DFT results

We ran r²SCAN on CsPF6 in R-3m and found that its electron effective mass is 0.58 m_e. We ran r²SCAN+rVV10 on Li₃SmTb₂Te₆ in C2/m and found that its electron effective mass is 0.39 m_e. When La₂HgS₄ in C2/m is calculated with r²SCAN+rVV10, the electron effective mass is 1.10 m_e. We ran r²SCAN+rVV10 on SnO₂Se₂Cl₈ in C2/c and found that its electron effective mass is 1.10 m_e.